First-principles data

DFT-PBEsol run on Ni₂NbSi₂ (I4/mmm, no. 139) finished: B_0 = 209 GPa